According to GGA-PBE, SiO2 (silicon(IV) oxide) (I4/mmm, #139) (under biaxial strain of +1% in the (001) plane) has an E_strain of 1.749 meV/atom and a mean in-plane stress σ∥ (positive = tensile) of 1.658 GPa. According to PET-OMat-S (machine-learned potential), PbIn2P2 (Cmcm, #63) (-1.6% uniaxial deformation along [100]) has an E_strain of 1.809 meV/atom and an applied uniaxial stress (σ > 0 for tension) of -1.391 GPa. According to PET-OMAD-S+D3(BJ) (machine-learned potential), Cr2MoSi6 (C222, #21) (under biaxial strain of -1.6% in the (001) plane) has an E_strain of 8.874 meV/atom and a mean in-plane stress σ∥ (positive = tensile) of -7.841 GPa. According to PET-OMAD-S (machine-learned potential), Sn2Si3CGe4 (Imm2, #44) (under biaxial strain of -1% in the (001) plane) has an E_strain of 1.530 meV/atom and a mean in-plane stress σ∥ (positive = tensile) of -1.168 GPa. At the PET-OMAD-S (machine-learned potential) level, Pt3Sc2Si2 (Pbam, #55) (under biaxial strain of +1.5% in the (010) plane) shows an E_strain of 7.110 meV/atom and a mean in-plane stress σ∥ (positive = tensile) of 4.654 GPa. At the PET-OMat-S (machine-learned potential) level, ZrHfAl4C5 (R3m, #160) (under biaxial strain of +1.2% in the (0001) plane) shows an E_strain of 4.744 meV/atom and a mean in-plane stress σ∥ (positive = tensile) of 5.132 GPa. At the LDA level, a two-dimensional crystal of Ga4SeS3 (uniaxial strain of -0.8% in the sheet plane, transverse to the shortest primitive vector) shows an E_strain of 0.530 meV/atom, a uniaxial stress as force per unit width (positive for tension) of -0.636 N/m and a harmonic mean of the directional hole effective masses of 3.715 m_0. At the SevenNet-0 (machine-learned potential) level, GdBa (Pm-3m, #221) (under biaxial strain of -2% in the (001) plane) shows an E_strain of -4.598 meV/atom and a mean in-plane stress σ∥ (positive = tensile) of 0.606 GPa. According to PBE+D3(BJ), Se3Cl2 (P2_1/c, #14) (-1.2% uniaxial deformation along [100]) has an E_strain of 0.299 meV/atom and an applied uniaxial stress (σ > 0 for tension) of -0.278 GPa. According to MACE-MPA-0+D3(BJ) (machine-learned potential), a two-dimensional crystal of MoWS4 (biaxially strained in plane by +0.5%) has an E_strain of 0.881 meV/atom and an average in-plane stress (tensile positive) of 0.964 N/m. At the Stillinger-Weber (force field) level, ZnS (P3m1) (+2.25% shear strain between [1-100] and [11-20]) shows an E_strain of 0.704 meV/atom and a shear stress τ of 0.515 GPa. According to GGA-PBEsol, HfZr3N4 (P-6m2) (-0.75% biaxial strain in the (0001) plane) has an E_strain of 2.692 meV/atom and a mean in-plane stress σ∥ (positive = tensile) of -4.598 GPa. At the GGA-PBE level, α-GaPO4 (P3121) (+0.75% biaxial strain in the (0001) plane) shows an E_strain of 0.115 meV/atom and a mean in-plane stress σ∥ (positive = tensile) of 0.503 GPa. At the GGA-PBEsol level, Al2Nb5C3 (R-3m, #166) (+2.25% (0001) biaxial strain, out-of-plane dimension fixed) (remark: doubtful) shows an E_strain of 19.57 meV/atom. At the PET-MAD-S 1.6+D3(BJ) (machine-learned potential) level, SnGeO4 (Pnc2, #30) (+3% (001) biaxial strain, out-of-plane dimension fixed) shows an E_strain of 29.46 meV/atom and a mean in-plane stress σ∥ (positive = tensile) of 14.09 GPa. According to GFN1-xTB (tight binding), HfGeSi4N8 (Pm, #6) (+0.75% uniaxial deformation along [010]) has an E_strain of 0.572 meV/atom and an applied uniaxial stress (σ > 0 for tension) of 2.005 GPa. According to MACE-MPA-0+D3(BJ) (machine-learned potential), ScSbSe2Te (R3m) (+2.25% uniaxial strain along [1-100]) has an E_strain of 2.045 meV/atom and an applied uniaxial stress (σ > 0 for tension) of 1.124 GPa. According to PBE+D3(BJ), trigonal tellurium (+0.5% uniaxial deformation along [1-100]) has an E_strain of 0.077 meV/atom and an applied uniaxial stress (σ > 0 for tension) of 0.144 GPa. At the GGA-PBEsol level, YAlO3 (yttrium monoaluminate) (R-3c, #167) (under biaxial strain of +1.5% in the (0001) plane) shows an E_strain of 6.544 meV/atom and a mean in-plane stress σ∥ (positive = tensile) of 7.132 GPa. At the GGA-PBEsol level, ScLu2YO6 (R3, #146) (+1% (11-20) biaxial strain, out-of-plane dimension fixed) shows an E_strain of 2.197 meV/atom and a mean in-plane stress σ∥ (positive = tensile) of 2.855 GPa. According to MACE-MPA-0 (machine-learned potential), Zr2WSiO8 (R3m) (+0.75% uniaxial strain along [0001]) has an E_strain of 0.217 meV/atom and an applied uniaxial stress (σ > 0 for tension) of 0.354 GPa. At the GGA-PBE level, sinoite (disilicon dinitride oxide) (under biaxial strain of -1.2% in the (010) plane) shows an E_strain of 3.278 meV/atom and a mean in-plane stress σ∥ (positive = tensile) of -3.654 GPa. At the PET-OMat-S (machine-learned potential) level, Cu6NiPt (P4/mmm, #123) (under biaxial strain of +1.5% in the (001) plane) shows an E_strain of 1.915 meV/atom and a mean in-plane stress σ∥ (positive = tensile) of 1.603 GPa. At the MACE-MPA-0 (machine-learned potential) level, cobalt triantimonide skutterudite (uniaxial ε_[111] = +1.5%, ε⊥ = 0) shows an E_strain of 2.581 meV/atom and an applied uniaxial stress (σ > 0 for tension) of 2.293 GPa.